DFT results

Crystal & Space group & System & Method & Energy relative to the unstrained cell [meV/atom] & Uniaxial stress, positive in tension [GPa] \\
\hline
RbFeMo2O8 & P-3m1 & -3% uniaxial strain along [1-100] & PET-OMat-S (machine-learned potential) & -1.055 & 0.217 \\